DFT results

LaNbO4 (space group I41/a), Ru substituting for Nb, 1 in 8 by DFT (r2SCAN) → net spin moment of the cell 1 μB, largest spin moment on one atom 0.518 μB
monoclinic Sr$_{2}$LuBiO$_{6}$ (space group C2/m, No. 12), neutral lutetium antisite on the strontium site, supercell size: 30 atoms by vdW-DF-cx (remark: doubtful: the moment doesn't fit the electron count, so bands are partly filled on this k-mesh) → net spin moment of the cell 0.565 μB, largest spin moment on one atom 0.094 μB
B2 CoSi, niobium substitutional on cobalt, x_Nb = 6.25% by DFT (PBEsol) (remark: doubtful) → net spin moment of the cell 7.509 μB, largest spin moment on one atom 0.718 μB
cubic BaZrO$_{3}$ (space group Pm-3m, No. 221), gadolinium substitutional on barium, x_Gd = 25% by AM05+U (remark: doubtful) → net spin moment of the cell 7.168 μB, largest spin moment on one atom 6.877 μB
tetragonal AgZn$_{2}$AlO$_{4}$ (space group I-42m, No. 121), lead substitutional on aluminum, 1 in every 4 substituted by r2SCAN+rVV10 (remark: doubtful: the moment doesn't fit the electron count, so bands are partly filled on this k-mesh) → net spin moment of the cell 0.778 μB, largest spin moment on one atom 0.111 μB
Mg3V2O8 (space group Cmce), As substituting for O (site 1 of 3), 1 in 16 by AM05 → net spin moment of the cell 1 μB, largest spin moment on one atom 0.528 μB
monoclinic Mg$_{3}$ZnO$_{4}$ (space group C2/m, No. 12), neutral magnesium vacancy (site 3 of 3), supercell size: 32 atoms by DFT (PBEsol) → net spin moment of the cell 1.975 μB, largest spin moment on one atom 0.256 μB
trigonal In$_{4}$Ga$_{2}$Se$_{5}$S (space group P3m1, No. 156), neutral indium vacancy (site 2 of 4), supercell size: 36 atoms by SCAN+rVV10 → net spin moment of the cell 1 μB, largest spin moment on one atom 0.177 μB
litharge (PbO), chromium substitutional on lead, 1 in every 16 substituted by DFT-LDA → net spin moment of the cell 4 μB
RbAuTe (space group P63/mmc), Sb substituting for Te, 1 in 8 by BLYP+D3 (remark: doubtful) → net spin moment of the cell 0.323 μB, largest spin moment on one atom 0.064 μB
wolframite-type ScTaO$_{4}$ (space group P2/c, No. 13), gallium substitutional on tantalum, 1 in every 4 substituted by DFT (PBEsol) → net spin moment of the cell 2 μB, largest spin moment on one atom 0.459 μB
scheelite-type BaWO4 (space group I41/a), Ge substituting for W, 25% Ge by DFT-LDA → net spin moment of the cell 2 μB, largest spin moment on one atom 0.445 μB
kesterite Cu$_{2}$ZnSnSe$_{4}$ (space group I-4, No. 82), nickel substitutional on copper (site 1 of 2), 1 in every 8 substituted by r2SCAN+rVV10 → net spin moment of the cell 1.074 μB, largest spin moment on one atom 0.893 μB
hexagonal TlBr (space group P6$_{3}$/mmc, No. 194), mercury substitutional on thallium, 1 in every 18 substituted by r2SCAN+rVV10 → net spin moment of the cell 1 μB, largest spin moment on one atom 0.428 μB
triclinic Li$_{4}$WO$_{5}$ (space group P-1, No. 2), cobalt substitutional on lithium (site 2 of 5), 1 in every 16 substituted by DFT (r2SCAN) → net spin moment of the cell 2 μB, largest spin moment on one atom 2.104 μB
LaBi2O4I (space group P4/mmm), Pb substituting for Bi, 1 in 8 by DFT-LDA (remark: doubtful) → net spin moment of the cell 0.000 μB, largest spin moment on one atom 0.000 μB